First-principles data

| formula | symmetry | system | theory | remark | result |
|---|---|---|---|---|---|
| a-SiO$_{2}$ with 4.1 surface OH sites per nm² | - | etch step (*O)3SiF + Cl2(g) → (*O)2SiClF + *OCl (Cl2 breaking the Si-O back bond), reacting Si: initial d(Si-F) = 1.59 Å, d(Si-O) = 1.60, 1.63, 1.63 Å, 1.63 Å bond broken, 1.45 nm² supercell | RPBE//r2SCAN+rVV10 | not checked against measurements; one patch of a glass that a learned potential made; one site of one small amorphous model; the reference surface relaxed to a lower form; the surface is metastable, as it has a lower form | reactant adsorption energy (negative if bound) 0.04 eV; product energy relative to the separated reactants 1.01 eV; energy change on forming the product from the separated reactants at the most favourable site identified 0.77 eV |
| amorphous In-Ga-Zn oxide (In:Ga:Zn = 1:3:6) | - | Zn atom (neighbours O at 1.97, 2.02 and 2.10 Å; H at 1.68 Å; nearest metal Ga at 3.01 Å; 1.68 Å from the defect) at interstitial H (charge -1; as H on metal; nearest metals Zn at 1.7 Å, Ga at 1.9 Å, Ga at 2.8 Å, In at 2.8 Å and Zn at 2.9 Å) | HSE06 ΔSCF on r2SCAN geometries | not checked against measurements; a learned potential made the glass; usually not the lowest form at this charge; without the cell's charged background, about 0.2 eV higher per unit of positive charge | Zn 2p core-level binding energy shift relative to the Zn average in the defect-free film 0.06 eV |
| Ca-doped tetragonal (P42/nmc) Hf$_{0.25}$Zr$_{0.75}$O$_{2}$ with Ca on 6.25% of cation sites and compensating vacancies on 3.12% of O sites | - | fully relaxed, single Zr$_{23}$Hf$_{7}$Ca$_{2}$O$_{62}$ SQS | DFT-r2SCAN | the same calculation in r2SCAN+rVV10 missed its lab check; the tetragonal cell is distorted, and is tetragonal only on average | average clamped static dielectric constant 34.0; minimum principal value of the static relative permittivity tensor at fixed strain 27.1; middle principal static relative permittivity at fixed strain 30.9; maximum principal value of the clamped static dielectric tensor (constant strain) 44.0 |
| HfZrO$_{4}$ | Pc | antimony incorporated on the hafnium sublattice, overall spin moment 1 μB when the defect charge is 0, 0 μB when it is -1 | DFT-r2SCAN | one charge is never the lowest (negative U); the host also self-traps holes; such energies were too low in their lab check | photon energy of vertical emission on hole capture at charge -1, if radiative 1.21 eV; vertical optical ionization energy, hole to the valence band, initial charge state 0 3.31 eV |